{"formula": "BaPd2Zn5", "sg": "Immm", "xc": "r²SCAN", "Pd quadrupolar coupling constant CQ (absolute value) [MHz]": 32.4, "highest NQR transition frequency for Pd [MHz]": 9.15}